We ran HSE12s on Zr2BiKO6 [R3] and found that its calculated band gap is 5.1 eV.